the reaction MoI2* → MoI* + I* on Si-terminated tetragonal MoSi2(112) | rev-vdW-DF2 (remark: this method puts whole depositions too far uphill) | energy change of the surface reaction, each species adsorbed on its own: 0.14 eV
amorphous HfO₂ surface with an OH density of 6.7 nm⁻², reaction O-H* + HfCp2Cl2 → O-Hf(C5H5)Cl2* + CpH (HfCp2Cl2 = dichlorobis(cyclopentadienyl)hafnium), 1.19 nm² periodic slab model | rev-vdW-DF2//r2SCAN+rVV10 (remark: not checked against measurements; one patch of a glass that a learned potential made) | ΔE_rxn (separated reactants → adsorbed products): -1.53 eV | reaction energy including product desorption, relative to the separated reactants: -1.20 eV | byproduct desorption energy, E_des: 0.34 eV